Computed values

Crystal; Space group; Case; Functional; Remark; Hole effective mass (harmonic mean over directions) [m_0]
chalcopyrite LiGaTe2; I-42d; -; r2SCAN+D3(BJ); -; 0.374
NaTl2AlF6; Fm-3m; -; HSE06; doubtful; 1.162
CuAsO2; P-1; sheet, 3 layers; r2SCAN+D3(BJ); -; 0.901
CaMg2S3; Immm, no. 71; -; LDA; -; 0.511